Simulation summary

rhombohedral La₄Zr₃O₁₂ [No. 148], strained +4.5% in shear between [112̄0] and [0001] | GGA-PBEsol | calculated direct gap Eg,dir 3.850 eV
NaLaZr2O6 [Imm2] | SevenNet-0 (machine-learned potential) | volume per atom 13.9 Å^3/atom
Pb2MgS2Se [P-3m1], +1% biaxial strain in the (0001) plane | r²SCAN+rVV10 | volume per atom 24.4 Å^3/atom
rhombohedral SrSc₂HfO₆ [No. 155] | DFT-LDA (remark: doubtful: it includes the strain energy of another functional's geometry) | heat of formation -3.58 eV/atom
orthorhombic W₃MoS₈ [No. 44], uniaxial [100] strain of -3% | PET-MAD-S 1.6+D3(BJ) (machine-learned potential) | volume per atom 17.6 Å^3/atom
Sn₂BiNbO₆, ultrathin sheet | GGA-PBEsol | ionization energy 5.56 eV
tetragonal Cu₆AuSn [No. 123] | SevenNet-l3i5 (machine-learned potential) | lowest ω_opt(Γ) (< 0 if imaginary) 75.21 cm^-1
SrAl2PbO6 [P4/mmm] | GGA-PBE | DOS within ~0.2 eV of EF 0.537 states/eV per atom
orthorhombic SnGeO₄ [No. 44] | r²SCAN | heat of formation -1.79 eV/atom
orthorhombic LiTiWO₅ [No. 38], uniaxial [001] strain of -0.75% | CHGNet 0.3.0 (machine-learned potential) | volume per atom 12.1 Å^3/atom
tetragonal Rb₂IBr [No. 123] | GGA-PBE | Hill-averaged shear modulus GH 5.71 GPa | VRH-averaged elastic modulus E 14.84 GPa | C11 29.42 GPa | C12 3.66 GPa | C13 4.02 GPa
rhombohedral LaAgO₃ [No. 167], R3c before relaxation | revPBE | heat of formation -1.58 eV/atom
rhombohedral germanium monotelluride | PW91 | lowest ω_opt(Γ) (< 0 if imaginary) 88.17 cm^-1
orthorhombic Sc₃AlN₄ [No. 47] | HSE | calculated direct gap Eg,dir 1.344 eV
WAl2 [Cmmm] | RPBE | volume per atom 15.4 Å^3/atom
Ti6AlSiC4 [P-6m2], +1% biaxial strain in the (0001) plane | r²SCAN | volume per atom 12.5 Å^3/atom
hexagonal WPb₂ [No. 180], fixed WSn₂ cell | GGA-PBE | calculated bandgap energy 0.00 eV
gamma-cuprous bromide | DFT-LDA | polycrystalline Poisson's ratio ν (Hill average) 0.431 | polycrystalline longitudinal elastic wave velocity vl 3.826 km/s | transverse wave speed cT in a polycrystalline solid 1.336 km/s | ΘD (elastic) 164.2 K [experiment: longitudinal speed of sound 3.33 km/s (single crystal, low temperature, resonant Brillouin scattering), Debye temperature 207 K (300 K)]
ScCu2InO4 [P-3m1] | PBE+U+D3(BJ)-ATM | volume per atom 13.4 Å^3/atom
rhombohedral BiSb₃SeTe₅ [No. 160], (0001)-plane biaxial strain: -1% | PBE+D3(BJ) | E(ε) − E(0) 1.448 meV/atom | half-trace of the in-plane stress tensor (compression negative) -0.746 GPa
Si3GeSn2 [Imm2], -1% biaxial strain in the (001) plane | DFT-LDA | E(ε) − E(0) 1.915 meV/atom | half-trace of the in-plane stress tensor (compression negative) -1.303 GPa
tetragonal Ba₂GeMoO₆ [No. 123] | MACE-MPA-0 (machine-learned potential) (remark: without LO-TO splitting) | highest Γ-point phonon frequency 496 cm^-1
tetragonal BaSrZr₂O₆ [No. 123] | GGA-PBEsol | heat of formation -3.35 eV/atom
monoclinic SnSSe [No. 12], uniaxial [010] strain of +2% | PET-OMat-S+D3(BJ) (machine-learned potential) | E(ε) − E(0) 2.914 meV/atom | uniaxial normal stress (compression negative) 1.831 GPa